Computed values

Q: What does DFT (LDA) give for CsKBiF6 [P3m1] (remark: doubtful: the average over energy may be far from the value at the Fermi level itself, and can even change the other way)?
A: The DOS near E_F (about ±0.4 eV) is 0.282 states/eV per atom.

Q: What does DFT-r2SCAN give for NaLa2FeO6 [R-3, rhombohedral]?
A: The directionally averaged hole effective mass (harmonic mean) is 4.644 m_0 and the maximum local spin moment is 2.492 Bohr magnetons.

Q: What does MACE-MPA-0 (machine-learned potential) give for NaInI4 [I-4, tetragonal]?
A: The bulk elastic modulus is 5 GPa.

Task: estimate the DFT-HSE06 result for ScTaO4 [I4_1md, tetragonal].
Answer: calculated electronic band gap 4.8 eV

Task: estimate the DFT-HSE06 result for orthorhombic InVO4 (remark: doubtful: it includes the strain energy of another functional's geometry).
Answer: ΔE_f -2.2 eV atom⁻¹

Task: estimate the DFT (LDA) result for Ba2La2O2S3 [C2/m].
Answer: directionally averaged hole effective mass (harmonic mean) 1.760 m_0

Q: What does rVV10 give for Ge4CuSSe4 [R3m, rhombohedral]?
A: The DOS near E_F (about ±0.2 eV) is 0.334 states/eV per atom.

Task: estimate the OFR2 result for SnPb2CGe2 [I-4m2] (+3.6% shear strain between [001] and [110]).
Answer: DOS near E_F (about ±0.2 eV) 0.261 states/eV per atom, strain energy per atom 4.455 meV/atom and τ 1.211 GPa

Q: What does DFT-r2SCAN give for wurtzite ZnS [P6_3mc, hexagonal] (+2.25% shear strain between [1-100] and [0001])?
A: The strain energy per atom is 0.915 meV/atom and the τ is 0.665 GPa.

Task: estimate the WC result for KGeO6I [P312, trigonal].
Answer: ΔE_f -1.0 eV atom⁻¹

Task: estimate the HSE03 result for RbLi2ScAs2 [P-3m1, trigonal] (on the lattice of RbLi2ScSb2).
Answer: calculated electronic band gap 1.2 eV

Task: estimate the OFR2 result for WAl5 [R32, rhombohedral] (+2.4% uniaxial strain along [1-100]).
Answer: cell volume per atom 15 Å3/atom